First-principles data

(001)-oriented TeSe<sub>4</sub> surface (Cc, monoclinic) | r2SCAN+rVV10 (remark: may be polar) | γ<sub>surf</sub> 0.3 J/m²
ScSbTe3 (R3m), (11-20) surface | r2SCAN+rVV10 | γ<sub>surf</sub> 0.6 J/m²
(10-11)-oriented Chevrel-phase YMo<sub>6</sub>Se<sub>8</sub> surface | r²SCAN | γ<sub>surf</sub> 0.4 J/m²
Ca2HgN (P63/mmc), (10-12) surface | r²SCAN | γ<sub>surf</sub> 0.6 J/m²